DFT (r2SCAN) gives Y2CdGe2 (space group P4/mbm) an atomic volume of 22 A^3/atom.

DFT (r2SCAN) gives tetragonal Sr4Mn3O8Cl2 (space group I4/mmm) a crystal density of 4.95 g/cm3, a decomposition energy (negative if stable) of -1 meV per atom and a cohesive energy of 5.16 eV per atom.

DFT (r2SCAN) predicts that W3Re3Be2Si (space group P-62m) has a modulus of rigidity of 144 GPa and an elastic modulus of 372 GPa.

r2SCAN+rVV10 gives tetragonal CsLuOF2 (space group P4/mmm) a formation energy from the elements of -3.6 eV per atom.